GaAs0.25Sb0.75/In0.1875Al0.8125As0.75Sb0.25 on In0.75Al0.25As(001) was studied in HSE06 + SOC, where its conduction-band offset (second layer minus the first layer) equals 0.329 eV, its valence-band offset (first layer minus the second layer) equals 0.608 eV, its calculated bandgap of the first layer equals 0.579 eV and its calculated bandgap of the second layer equals 1.52 eV. Within HSE06 + SOC, the GaSb0.6875P0.3125–Si0.09375Ge0.78125Sn0.125 heterointerface on In0.35Ga0.65As(110) (remark: this method failed a lab check: barrier for electrons) is found to have a conduction-band offset (second layer minus the first layer) of -0.410 eV. the β-Ga2O3–β-Ga1.75Al0.25O3 heterointerface on β-Ga2O3(010) was studied in a dielectric-dependent hybrid + SOC, where its conduction-band offset (second layer minus the first layer) equals 0.221 eV, its calculated bandgap of the first layer equals 5.04 eV and its calculated bandgap of the second layer equals 5.24 eV. the In0.375Ga0.625As0.875Sb0.125–Al0.5625Ga0.4375As0.375Sb0.625 heterointerface on InP(001) was studied in HSE06 + SOC, where its conduction-band offset (second layer minus the first layer) equals 0.983 eV, its valence-band offset (first layer minus the second layer) equals -0.115 eV, its calculated bandgap of the first layer equals 0.502 eV and its calculated bandgap of the second layer equals 1.37 eV. Within HSE06 + SOC, ZnSe/AlAs0.125P0.875 on GaAs0.34P0.66(110) (remark: this method failed a lab check: barrier for electrons) is found to have a conduction-band offset (second layer minus the first layer) of -0.261 eV. Within HSE06 + SOC, the Ga0.6875In0.3125As–In0.4375Ga0.5625As0.75Sb0.25 heterointerface on In0.375Al0.625As(001) is found to have a conduction-band offset (second layer minus the first layer) of 0.0835 eV, a valence-band offset (first layer minus the second layer) of -0.350 eV, a calculated bandgap of the first layer of 0.719 eV and a calculated bandgap of the second layer of 0.453 eV. Within HSE06 + SOC, In0.375Ga0.625As0.3125P0.6875/In0.1875Al0.8125P on GaAs(001) is found to have a conduction-band offset (second layer minus the first layer) of -0.161 eV, a valence-band offset (first layer minus the second layer) of 0.589 eV, a calculated bandgap of the first layer of 1.61 eV and a calculated bandgap of the second layer of 2.04 eV. Within HSE06 + SOC, In0.5Ga0.5As/AlP on Al0.5Ga0.5As(001) is found to have a conduction-band offset (second layer minus the first layer) of 0.0401 eV, a valence-band offset (first layer minus the second layer) of 1.06 eV, a calculated bandgap of the first layer of 0.769 eV and a calculated bandgap of the second layer of 1.87 eV. the GaSb0.75As0.25–AlSb0.1875As0.8125 heterointerface on InP(001) was studied in HSE06 + SOC, where its conduction-band offset (second layer minus the first layer) equals -0.0355 eV, its valence-band offset (first layer minus the second layer) equals 0.893 eV, its calculated bandgap of the first layer equals 0.634 eV and its calculated bandgap of the second layer equals 1.49 eV. Within HSE06 + SOC, the Ge0.1875Si0.8125–Ge0.5Si0.5 heterointerface on Si0.75Ge0.25(001) is found to have a conduction-band offset (second layer minus the first layer) of 0.193 eV, a valence-band offset (first layer minus the second layer) of -0.298 eV, a calculated bandgap of the first layer of 1.01 eV and a calculated bandgap of the second layer of 0.902 eV. Within HSE06 + SOC, the In0.25Ga0.75As0.125Sb0.875–In0.25Al0.75As0.3125Sb0.6875 heterointerface on GaSb(001) is found to have a conduction-band offset (second layer minus the first layer) of 0.602 eV, a valence-band offset (first layer minus the second layer) of 0.455 eV, a calculated bandgap of the first layer of 0.361 eV and a calculated bandgap of the second layer of 1.42 eV. Within HSE06 + SOC, In0.375Ga0.625As0.8125Sb0.1875/Al0.0625Ga0.9375As0.5Sb0.5 on InP(001) is found to have a conduction-band offset (second layer minus the first layer) of 0.465 eV, a valence-band offset (first layer minus the second layer) of -0.146 eV, a calculated bandgap of the first layer of 0.505 eV and a calculated bandgap of the second layer of 0.824 eV. Within HSE06 + SOC, the InAs–In0.1875Al0.8125As0.125Sb0.875 heterointerface on In0.75Al0.25As(001) is found to have a conduction-band offset (second layer minus the first layer) of 1.21 eV, a valence-band offset (first layer minus the second layer) of -0.329 eV, a calculated bandgap of the first layer of 0.316 eV and a calculated bandgap of the second layer of 1.20 eV. Within HSE06 + SOC, the GaSb0.8125As0.1875–Al0.4375In0.5625As heterointerface on GaSb(001) is found to have a conduction-band offset (second layer minus the first layer) of -0.120 eV, a valence-band offset (first layer minus the second layer) of 0.636 eV, a calculated bandgap of the first layer of 0.371 eV and a calculated bandgap of the second layer of 0.887 eV. Within a dielectric-dependent hybrid + SOC, the PbTiO3–CaSn0.75Hf0.25O3 heterointerface on GdScO3(001) (remark: this method failed a lab check: barrier for electrons) is found to have a conduction-band offset (second layer minus the first layer) of 1.44 eV. the In0.1875Ga0.8125As0.5625P0.4375–Al0.875In0.125P heterointerface on GaAs(001) was studied in HSE06 + SOC, where its conduction-band offset (second layer minus the first layer) equals -0.245 eV, its valence-band offset (first layer minus the second layer) equals 0.672 eV, its calculated bandgap of the first layer equals 1.52 eV and its calculated bandgap of the second layer equals 1.95 eV.